Computed values

compound & space group & theory & enthalpy of formation [eV per atom] \\
\hline
cubic Li$_2$Fe$_3$Pd$_3$Al$_8$ & Pm$\bar{3}$m & PBEsol & -0.5 \\
triclinic ordered Hf$_{0.5}$Zr$_{0.5}$Co$_2$Si & P$\bar{1}$ & r2SCAN & -0.6 \\